* 4H-SiC (space group P63mc), P on Si's site next to a vacancy of Si, 4H polytype, charge 0, spin 3/2, on the hexagonal site of Si and the quasi-cubic site of Si, about Cs symmetry, nucleus: Si with 4 C at 1.83 to 1.92 Å, 4.92 Å from the atom with the most spin, mean of 2 alike: HSE06 (remark: the isotropic part lacks core polarization) isotropic hyperfine interaction with the ²⁹Si nucleus 9.46 MHz, b(²⁹Si) (A∥ = a + 2b) 0.17 MHz
* beta-Si3N4 (space group P63/m), vacancy of N, charge -2, spin 1/2, on the N site with 3 Si at a mean 1.74 Å, about Cs symmetry, nucleus: Si with 4 N at 1.71 to 1.75 Å, 5.19 Å from the atom with the most spin, mean of 2 alike: PBEsol on HSE06 geometries (remark: the isotropic part lacks core polarization) isotropic hyperfine interaction with the ²⁹Si nucleus -62.7 MHz, b(²⁹Si) (A∥ = a + 2b) -2.50 MHz
* diamond cubic Si (space group Fd-3m), Sn on Si's site next to interstitial Si, charge +1, spin 1/2, about Cs symmetry, nucleus: Si with 4 Si at 2.35 to 2.44 Å and 1 Sn at 2.68 Å, 2.43 Å from the atom with the most spin, mean of 2 alike: DD-PBE0 on HSE06 geometries (remark: this charge is never the stable one; the isotropic part lacks core polarization) isotropic hyperfine interaction with the ²⁹Si nucleus -34.6 MHz, b(²⁹Si) (A∥ = a + 2b) -2.96 MHz
* alpha-quartz SiO2 (space group P3221), Y on Si's site, charge 0, spin 1/2, about C1 symmetry, nucleus: Si with 4 O at 1.60 to 1.67 Å, 1.67 Å from the atom with the most spin: DD-PBE0 on HSE06 geometries (remark: the isotropic part lacks core polarization) isotropic hyperfine interaction with the ²⁹Si nucleus 40.8 MHz, b(²⁹Si) (A∥ = a + 2b) -0.75 MHz